Simulation summary

| Compound | Theory | Energy of reaction [eV] |
|---|---|---|
| CF2 leaving F3Si-CF3 | MP2 (PySCF, basis: jun-cc-pV(Q+d)Z) | 0.474 |
| the reaction of HF with (H3C)3Si-OCH3 | CCSD(T) (Psi4, jul-cc-pV(D+d)Z) | -0.445 |